a-Al2O3-coated a-InGa3Zn2O8, Ga vacancy with added 2 H (charge -1; 2.4 Å into the amorphous InGa3Zn2O8 from the interface; nearest its centre are H at 1.2 Å, H at 1.3 Å and O at 1.6 Å) in a stack / PBEsol on HSE06 geometries (remark: atoms' shifts narrowly missed their lab check; one small model of the interface; includes a wider rearrangement of the stack) / initial-state O 1s binding-energy shift caused by the defect (one atom 1.6 Å from the defect's centre) 0.06 eV / initial-state O 1s binding-energy shift caused by the defect (one atom 1.9 Å from the defect's centre, the lower in value of 2 sorts there) -0.59 eV / initial-state O 1s binding-energy shift caused by the defect (one atom 1.9 Å from the defect's centre, the higher in value of 2 sorts there) 0.00 eV / initial-state Zn 2p binding-energy shift caused by the defect (one atom 2.3 Å from the defect's centre) -0.54 eV / initial-state Ga 2p binding-energy shift caused by the defect (one atom 2.6 Å from the defect's centre) -0.27 eV / initial-state O 1s binding-energy shift caused by the defect (one atom 2.6 Å from the defect's centre) -0.37 eV
tBuCOOH adsorbed on amorphous Si3N4 with 4.3 NH2 and 4.3 NH per nm², adsorbed as the whole molecule, 0.86 per square nanometre / r2SCAN+rVV10 (remark: one small patch, and a learned potential made the glass; the surface is metastable, as it has a lower form) / shortest hydrogen bond (O-H···N, from the adsorbate's H to the acceptor) 1.61 Å / largest change in O-H bond length on adsorption 0.074 Å / largest change in C-O bond length on adsorption -0.036 Å / largest change in C-C bond length on adsorption 0.010 Å
low-density amorphous InGaZnO4 (5.24 g/cm³), O atom (bonded to 2 In and 2 Zn; 3.98 Å from the defect) at an O vacancy holding one H (charge -1; as H on metal; the missing O was bonded to 1 In, 2 Ga and 1 Zn; nearest metals Zn at 1.6 Å, In at 2.0 Å, Ga at 2.3 Å, In at 3.2 Å and Ga at 3.4 Å) / r2SCAN (remark: such values missed their lab check; a learned potential made the glass; it may ionize in a larger cell; metals trap two of the electrons, and in HSE06 such forms are almost never as stable as charge +1) / quadrupole coupling C_Q of ¹⁷O 3.16 MHz / field-gradient asymmetry η 0.81
aqueous conversion of [Hg(NH3)2(H2O)3]²⁺ (trigonal bipyramidal, singlet) to [Hg(NH3)2(H2O)2]²⁺ (seesaw, singlet), equation balanced using liquid H2O / PBE0-D3(BJ)/SMD//B3LYP-D4 with no outer waters (remark: not checked against measurements) / standard Gibbs energy change at 25 °C -7.8 kJ/mol
Si3N4/Si(001) interface with a nearby nitrogen vacancy, 0.3 Å from interface 1 in a-Si3N4, coordinated by 3 Si / r2SCAN (remark: one site in one model; shallow levels aren't counted; the carrier is trapped on other atoms nearby; the defect moves or rebonds away from this site) / stable charge with the Fermi level at the VBM of Si 0.00 e / stable charge with the Fermi level at the CBM of Si -1 e
monoclinic (P21/c) HfO2 with Gd on 6.25% of the cation sites and Nb on 6.25% of the cation sites, stress-free, one quasi-random Hf28Gd2Nb2O64 cell / r2SCAN / mean static permittivity (at fixed strain) 18.9 / lowest principal static permittivity (at fixed strain) 15.3 / middle principal static permittivity (at fixed strain) 19.8 / highest principal static permittivity (at fixed strain) 21.6
rearranged form of amorphous Al2O3 with OH, 1.11 nm^2 surface supercell / HSE06//r2SCAN+rVV10 (remark: one patch of a glass that a learned potential made) / highest occupied level of the slab's upper half (relative to vacuum) -6.72 eV / lowest unoccupied level of the slab's upper half (relative to vacuum) -1.47 eV
reaction [Pt(OH)5(H2O)]⁻(aq) ⇌ [Pt(OH)6]²⁻(aq) + H⁺(aq) / r2SCAN-D4/SMD//B3LYP-D4 with no outer waters and a literature proton hydration energy (remark: the same calculation in ωB97M-V/SMD missed its lab check; the method's mean absolute error on like measurements is 4.0 log units) / pKa at 25 °C 8.9
clean Ru(0001), reaction Ru(EtCp)(NC4H4) → Ru(EtCp)* + NC4H4* (Ru(EtCp)(NC4H4) = (ethylcyclopentadienyl)(pyrrolyl)ruthenium) at a full inhibitor layer of bis(dimethylamino)dimethylsilane (bound by SiMe2(NMe2)2 → SiC6H17N2* + ½ H2; 1.9 per nm²), simulation cell cross-section 1.57 nm² / optB88-vdW//r2SCAN+rVV10 (remark: not checked against measurements; the inhibitors move aside, over an unknown barrier; the top may be a constrained point on the way into the layer) / transition-state energy (relative to the separated reactants) 0.74 eV / shift of the transition-state energy by the inhibitor (inhibited less uninhibited surface, each at its best site) 3.89 eV
gas-phase reaction TeCl(NiPr2) → TeCl + NiPr2 / r2SCAN-D4//PBE0-D3(BJ) (remark: not checked against measurements; spin-orbit coupling is treated only roughly) / bond dissociation enthalpy at 298 K 176.5 kJ/mol
slab model of the orthorhombic Pca21 HfO2 (111) surface (free-standing, 5 cation layers), polar c axis, 2 O replaced with F (2 F per O) on each face of a 45 Å² surface cell / one-shot HSE06 on r2SCAN+rVV10 orbitals and geometries (remark: not checked against measurements; it may have no barrier to the lower form; only metastable; the k-mesh can miss a band edge) / ionisation energy (polarization's positive face) 8.32 eV / ionisation energy (polarization's negative face) 9.97 eV / electron affinity (polarization's positive face) 3.30 eV / electron affinity (polarization's negative face) 4.95 eV / computed band gap (counting any surface states) 5.02 eV
reaction Ir(MeCp)(chd)* → Ir(MeCp)* + chd* on Ir(211), chd: 1,3-cyclohexadiene / r2SCAN+rVV10//rev-vdW-DF2 (remark: this method puts whole depositions too far uphill) / reaction energy (each species adsorbed separately) -1.60 eV